First-principles data

At the r2SCAN-D4/SMD//B3LYP-D4 level, the aqueous cleavage of the Ge-O bond of Ge(OH)3-OGe(OH)3 (a cluster model of GeO2) by water (helped by NH3) (3 further explicit waters, etchant at 1 mol/L, associative path) (remark: this method missed its lab check; the change with temperature is unreliable) shows a log10 of the Eyring rate per bond in s⁻¹ (80 °C, 1 mol/L of etchant) of 8.2.
According to LC-ωPBE-D3(BJ)/SMD//B3LYP-D4, the H3PO4-assisted Si-Ge hydrolysis step in aqueous etching of SiGe (modeled by the SiH2(GeH3)-GeH3 cluster) (direct reaction in 1 M etchant without forming an adduct, 3 extra explicit solvent waters) (remark: this method missed its lab check; the change with temperature is unreliable; ωB97M-V's barriers for Ge and SiGe are far above those from measured etch rates) has a log10 of the Eyring rate per bond in s⁻¹ (80 °C, 1 mol/L of etchant) of -10.2 and a log10 of the Eyring rate per bond in s⁻¹ (160 °C, 1 mol/L of etchant) of -7.7.
At the PBE0-D3(BJ)/SMD//B3LYP-D4 level, the aqueous Si(OH)3-OSi(OSiH3)3 + HF reaction (Si–O cleavage, SiO2 cluster model) (3 added explicit waters, c(etchant) = 1 mol/L, along the associative path) (remark: this method missed its lab check; the change with temperature is unreliable) shows a log10 of the Eyring rate per bond in s⁻¹ (80 °C, 1 mol/L of etchant) of 1.9.
According to DLPNO-CCSD(T)/CBS//B3LYP-D4 plus ωB97M-V/SMD solvation, HF2⁻-mediated Si–O bond scission in the SiO2 model cluster Si(OH)F2-OSiH3 in water (1 further explicit water, etchant at 1 mol/L, associative path) (remark: this method missed its lab check; the change with temperature is unreliable; with so few waters the separated reactants lie too high, so the etchant seems too reactive) has a log10 of the Eyring rate per bond in s⁻¹ (80 °C, 1 mol/L of etchant) of 6.6.